Computed values

compound; space group; case; experiment; method; result
ordered Mg₀.₇₅Hg₀.₂₅F₂; C2/m, No. 12; -; -; WC; electron effective mass m* 0.60 m_0
WGeSi; P4mm, No. 99; -; -; MACE-MPA-0 (machine-learned potential); volume 14.4 Å3/atom
InGaAlSb₃ (indium gallium aluminum antimonide); P3m1, No. 156; -; -; optB88-vdW; formation energy -0.15 eV per atom
TaWTe₄ (tantalum tungsten telluride); -; 2D form; -; PBE; "mean nearest-neighbor separation 2.754 angstrom; separation of the outermost nuclei along the surface normal 3.808 angstrom; lattice parameter along the a axis 3.606 angstrom; cell length b 6.248 angstrom; mean distance between the tellurium site and the 3 closest atoms 2.777 angstrom"
tausonite (strontium titanate); -; started as Pm-3m; bulk modulus = 177 GPa (cubic perovskite, 298 K); rigid-ion Morse (force field); B0 169 GPa
ordered Ba₀.₅Sr₀.₅Pt₅; P6/mmm, No. 191; +2% biaxial strain in the (0001) plane; -; PBEsol; density of states within about 0.4 eV of the Fermi energy 0.787 states/eV per atom
PdSn₄ intermetallic; Ccce, No. 68; -; -; LDA; density of states within about 0.2 eV of the Fermi energy 0.380 states/eV per atom
SrAl₂ZrO₆ (strontium aluminum zirconium oxide); I4̄2m, No. 121; on the lattice of BaAl2ZrO6; -; r2SCAN; "mean nearest-neighbor separation 2.014 angstrom; mean distance between the strontium site and the 12 closest atoms 2.702 angstrom"